{"compound": "8-formula-unit SrTiO3 perovskite supercell with 4 Ca substituted for Sr", "system": "one quasi-random cell, (001) film at -3% biaxial strain, space group P42mc, pseudocubic axes a ≤ b", "method": "PBEsol on r²SCAN+rVV10 geometries", "remark": "this method missed its lab check; for one orientation of the dopants", "ion-clamped dielectric constant in the a direction": 5.75, "optical dielectric constant along the b axis": 5.75, "cc component of the high-frequency dielectric tensor ε_∞": 4.99}
{"compound": "anatase phase of SnO2", "system": "fully optimized at 0 GPa, space group I41/amd, anatase prototype axes, a ≤ b", "method": "PBEsol on r²SCAN+rVV10 geometries", "remark": "this method missed its lab check", "ion-clamped dielectric constant in the a direction": 4.14, "optical dielectric constant along the b axis": 4.14, "cc component of the high-frequency dielectric tensor ε_∞": 4.22}
{"compound": "tantalum- and nitrogen-doped TiO2 anatase (1 Ta in place of titanium and 1 N in place of oxygen in 16 formula units)", "system": "stress-free Pm cell, most stable ordering found, in the frame of the ideal anatase cell with a ≤ b", "method": "LDA", "remark": "the same calculation in PBEsol on the r2SCAN+rVV10 structure missed its lab check", "ion-clamped dielectric constant in the a direction": 6.83, "optical dielectric constant along the b axis": 7.11, "cc component of the high-frequency dielectric tensor ε_∞": 6.33}
{"compound": "coherent, periodic (111) multilayer of perovskite-phase SrTiO3 and CaZrO3", "system": "2 and 2 cation planes in turn, stress-free, space group R3, pseudocubic axes a ≤ b ≤ c", "method": "PBEsol", "remark": "the same calculation in PBEsol on the r2SCAN+rVV10 structure missed its lab check", "ion-clamped dielectric constant in the a direction": 5.13, "optical dielectric constant along the b axis": 5.14, "cc component of the high-frequency dielectric tensor ε_∞": 5.13}
{"compound": "anatase TiO2 with 2 In for Ti and 1 O vacancy in 16 formula units", "system": "lowest arrangement found, stress-free, space group Pm, the ideal anatase cell's axes a ≤ b", "method": "PBEsol on r²SCAN+rVV10 geometries", "remark": "this method missed its lab check", "ion-clamped dielectric constant in the a direction": 6.01, "optical dielectric constant along the b axis": 6.39, "cc component of the high-frequency dielectric tensor ε_∞": 5.84}
{"compound": "Pb-alloyed RP Sr3Ti2O7 (1 Sr → Pb per 2 f.u.)", "system": "stress-free, space group P1, the ideal Ruddlesden-Popper cell's axes a ≤ b", "method": "PBEsol on r²SCAN+rVV10 geometries", "remark": "this method missed its lab check", "ion-clamped dielectric constant in the a direction": 6.05, "optical dielectric constant along the b axis": 5.97, "cc component of the high-frequency dielectric tensor ε_∞": 5.71}
{"compound": "anatase TiO2 with 2 Y for Ti and 2 Cl for O in 8 formula units", "system": "lowest arrangement found, stress-free, space group P-1, the ideal anatase cell's axes a ≤ b", "method": "PBEsol", "remark": "the same calculation in PBEsol on the r2SCAN+rVV10 structure missed its lab check; functionals give different forms of the anatase cell", "ion-clamped dielectric constant in the a direction": 5.55, "optical dielectric constant along the b axis": 5.13, "cc component of the high-frequency dielectric tensor ε_∞": 5.08}
{"compound": "Sr-substituted rutile TiO2 (8-f.u. supercell, 2 Sr_Ti, 2 oxygen vacancies)", "system": "minimum-energy configuration among those examined, no residual stress, sp. gr. P1, rutile parent-cell axes (a ≤ b)", "method": "PBEsol on r²SCAN+rVV10 geometries", "remark": "this method missed its lab check; the rutile cell is probably only metastable; the rutile cell is partly reconstructed; functionals give different forms of the rutile cell", "ion-clamped dielectric constant in the a direction": 4.59, "optical dielectric constant along the b axis": 4.93, "cc component of the high-frequency dielectric tensor ε_∞": 5.06}